Calculated properties

compound  space group  case  theory  remark  energy of formation [eV]
Mg3Zn3S4Se2  Cm  neutral Zn vacancy (site 2 of 3), 36-atom cell, from the pure elements  PET-OMat-S (machine-learned potential)  -  3.6
As<sub>3</sub>Ti<sub>4</sub>  I-43d  neutral V<sub>Ti</sub>, 28-atom host supercell, As-rich regime  PBEsol  -  -0.1
C<sub>3</sub>Nb<sub>4</sub>TaV  P1  neutral v<sub>C</sub> (next to 4 Nb and 2 Ta), vs. pure elements, 36 atoms/cell  PBEsol  -  2.9
V3Cr5  Im-3m  neutral V-on-Cr antisite (next to 2 Cr and 6 V), 32-atom cell, Cr-rich  r2SCAN  -  -0.3
Pb<sub>4</sub>SSe<sub>2</sub>Te  P2/m  neutral Pb<sub>Te</sub>, vs. pure elements, 32 atoms/cell  SevenNet-0 (machine-learned potential)  -  1.4
Ga2S2Se  I41md  neutral Ga vacancy, 40-atom cell, from the pure elements  r2SCAN  -  3.8
CPSb<sub>2</sub>Ti<sub>4</sub>  P-3m1  neutral V<sub>C</sub>, vs. pure elements, 32 atoms/cell  SCAN+rVV10  doubtful: it includes the strain energy of another functional's geometry  2.6
Al<sub>2</sub>In<sub>4</sub>N<sub>3</sub>P<sub>3</sub>  Cm  neutral V<sub>N</sub> (2-fold site), vs. pure elements, 36 atoms/cell  PET-OMat-S (machine-learned potential)  -  2.0
AsGaInP  P-4m2  neutral P<sub>As</sub>, vs. pure elements, 32 atoms/cell  r2SCAN  -  0.0
Al<sub>2</sub>Ga<sub>5</sub>InSb<sub>8</sub>  P1  neutral Ga<sub>i</sub>, vs. pure elements, 32 atoms/cell  PBEsol  -  1.1
Cu<sub>2</sub>La<sub>4</sub>O  I4/mmm  neutral V<sub>La</sub> (next to 1 Cu and 1 O), vs. pure elements, 35 atoms/cell  HSE06  doubtful: it includes the strain energy of another functional's geometry  2.0
AsGa<sub>6</sub>InSb<sub>6</sub>  P1  neutral V<sub>Sb</sub> (site 2 of 6), vs. pure elements, 42 atoms/cell  PBEsol  -  2.0
Ca3La2  R-3m  neutral Ca interstitial, 35-atom cell, Ca-rich  MACE-MPA-0 (machine-learned potential)  -  1.9
AlGa<sub>3</sub>N<sub>4</sub>  I-42m  neutral Al<sub>Ga</sub> (site 1 of 2), vs. pure elements, 32 atoms/cell  LDA  doubtful: it includes the strain energy of another functional's geometry  -1.8
ScMnAlS4  Imma  neutral Sc-on-Mn antisite, 28-atom cell, from the pure elements  r2SCAN  -  -2.5
TiW<sub>3</sub>  Fm-3m  neutral Ti<sub>W</sub> (next to 8 W), 32-atom host supercell, W-rich regime  r2SCAN  -  0.9
Cs2PdI2Br4  I4/mmm  neutral I-on-Pd antisite, 36-atom cell, from the pure elements  PBEsol  -  1.5
AuCs<sub>2</sub>O<sub>4</sub>Pd  Amm2  neutral Cs<sub>i</sub>, vs. pure elements, 32 atoms/cell  rev-vdW-DF2  doubtful: it includes the strain energy of another functional's geometry  -1.8
CdO<sub>7</sub>Zn<sub>6</sub>  C2  neutral V<sub>O</sub> (site 2 of 4), vs. pure elements, 28 atoms/cell  PBEsol  -  3.8
Pd<sub>9</sub>Ta<sub>2</sub>V  P4/mmm  neutral v<sub>Pd</sub> (site 2 of 4), vs. pure elements, 24 atoms/cell  PET-OMat-S (machine-learned potential)  not the ground state  2.3
MnAu5Al  P4/mmm  neutral Au-on-Mn antisite, 28-atom cell, from the pure elements  SevenNet-0 (machine-learned potential)  -  0.4
barium cuprate  P3<sub>1</sub>21  neutral V<sub>O</sub>, vs. pure elements, 36 atoms/cell  r2SCAN  -  2.1
Ir<sub>3</sub>Mg<sub>2</sub>Zn<sub>6</sub>  C2/m  neutral V<sub>Ir</sub> (next to 2 Mg and 10 Zn), vs. pure elements, 33 atoms/cell  r2SCAN  -  1.3
CrNi<sub>2</sub>  I4/mmm  neutral Ni<sub>Cr</sub>, 27-atom host supercell, Ni-rich regime  r2SCAN  -  0.4